First-principles data

| Crystal | System | Functional | Remark | Log10 of the backward rate constant in s⁻¹ (300 °C, per site at unit coverages) |
|---|---|---|---|---|
| surface reaction MoO(CH₃)Cl₂* + H* ⟶ MoOCl₂* + CH₄* on the Mo(110) slab | - | harmonic transition-state theory on optB88-vdW//rev-vdW-DF2 | the same calculation in rev-vdW-DF2 missed its lab check on barriers; a lower path, on which other bonds change too, may exist; the barrier may be far too high, as the path may not begin at the reactant's lowest pose; further bonds break past the saddle | -1.2 |
| SiBrI(ads) → SiBr(ads) + I(ads) on C54-TiSi₂(131) (Si/Ti termination, a < b < c) | - | harmonic transition-state theory on r2SCAN+rVV10//rev-vdW-DF2 | the same calculation in rev-vdW-DF2 missed its lab check on barriers; a lower path, on which other bonds change too, may exist; the barrier may be far too high, as the path may not begin at the reactant's lowest pose; the path may not begin at the reactant's pose | 5.8 |
| reaction MoCl₅* + SiI₃* → MoCl₄* + SiClI₃* on the Si-terminated tetragonal MoSi₂(112) surface | - | harmonic transition-state theory on r2SCAN+rVV10//rev-vdW-DF2 | the same calculation in rev-vdW-DF2 missed its lab check on barriers; an adsorbate has partly split; close to its periodic image, so may depend on the cell's size; a much lower path may exist; only an estimate, as no saddle converged; further bonds break past the saddle | -2.0 |
| reaction Ru(cymene)(chd)* + O* → Ru(cyclo[C(C(CH3)2)CHCHC(CH3)CHCH])(chd)* + OH* on Ru(0001) | chd: 1,3-cyclohexadiene, cymene: p-cymene | harmonic transition-state theory on r2SCAN+rVV10//rev-vdW-DF2 | the same calculation in rev-vdW-DF2 missed its lab check on barriers; a bond is so stretched that an adsorbate may be little more than its pieces | -14.3 |
| dissociation of adsorbed Cu(CH₃NC(CH₃)NCH₂) into adsorbed Cu and adsorbed CH₃NC(CH₃)NCH₂ on Al-terminated θ-CuAl₂(001) | - | harmonic transition-state theory on rev-vdW-DF2 | this method missed its lab check on barriers; the surface itself rearranges; no saddle, as the path falls straight to the products | 8.2 |